Calculated properties

Within DFT-r2SCAN, CaHfGeO5 [C2/c] is found to have a formation energy of -3.0 eV/atom.
The (110) surface of KFe2GeN [Cmcm] was studied in DFT-r2SCAN, where its surface energy equals 0.8 J/m2.
Ge2MoTi2 [P4/mbm] was studied in DFT-r2SCAN, where its bulk modulus equals 169 GPa.
Hf3O8Sn [P2] was studied in DFT-HSE06, where its calculated least direct gap equals 5.65 eV, its density equals 8.90 g/cm³ and its energy above competing phases equals 31 meV/atom.
B4Ca2Co2Rh3 [Fmmm] was studied in DFT-r2SCAN, where its volume equals 13 Å³/atom.
Within r2SCAN+rVV10, AsCuK2 [Cmcm] is found to have a shear modulus of 12 GPa and a Young's modulus of 31 GPa.
Within DFT-r2SCAN, LaO12Ti6 [C2/m] (remark: the magnetic order is undecided) is found to have a magnetic moment of 0.2 μB/atom.
Within DFT-r2SCAN, As4Si2Sr3 [C2/c] is found to have a shear modulus of 32 GPa and a Young's modulus of 78 GPa.